{"compound": "zinc tungstate", "space_group": "C2/c, monoclinic", "method": "r2SCAN+rVV10", "zinc 3d occupation number per atom": 9.9, "VBM-referenced center of mass of the occupied Zn 3d partial DOS [eV]": -4.26, "tungsten 5d occupation number per atom": 3.1, "VBM-referenced center of mass of the occupied W 5d partial DOS [eV]": -4.27, "oxygen 2p occupation number per atom": 4.9, "VBM-referenced center of mass of the occupied O 2p partial DOS [eV]": -2.73}
{"compound": "CaMg2Zn", "space_group": "Cmcm", "method": "DFT (r2SCAN)", "product of resistivity and electron mean free path along the least favourable axis [×10⁻¹⁶ Ω m²]": 17.1}